First-principles data

Calculations on NiAs2O6 (space group P-31m) (evaluated at temperature T = 600 K) with r2SCAN+U yield an ω at 50% κph accumulation (100 nm grains) of 124 1/cm and an ω at 90% κph accumulation (100 nm grains) of 396 1/cm. Calculations on Bi2Sr2O2Te3 (space group C2/m) (evaluated at temperature T = 600 K) with r2SCAN+rVV10 yield a phononic part of the thermal conductivity for heat flow along the crystallographic a axis of 0.48 W/(m K), a lattice thermal conductivity along [010] of 1.2 W/(m K) and a lattice thermal conductivity along [001] of 0.56 W/(m K). Calculations on NbScMg2N4 (space group P2/m) with HSE06 + SOC yield an intrinsic σ/τ along the most conductive axis at 600 K of 0.00019 ×10¹⁸ per Ω m s, an intrinsic σ/τ along the most conductive axis at 900 K of 0.013 ×10¹⁸ per Ω m s, a σ/τ (no doping, second principal direction, T = 600 K) of 0.00013 ×10¹⁸ per Ω m s, a σ/τ (no doping, second principal direction, T = 900 K) of 0.0095 ×10¹⁸ per Ω m s, a σ/τ (no doping, third principal direction, T = 600 K) of 6.3e-05 ×10¹⁸ per Ω m s and a σ/τ (no doping, third principal direction, T = 900 K) of 0.0043 ×10¹⁸ per Ω m s. Calculations on ordered GeTe0.2Se0.8 (space group C2/m) with HSE06 + SOC yield a Seebeck coefficient α at room temperature without doping of 298 uV/K, a Seebeck coefficient α at 600 K without doping of 149 uV/K and a Seebeck coefficient α at 900 K without doping of 98 uV/K.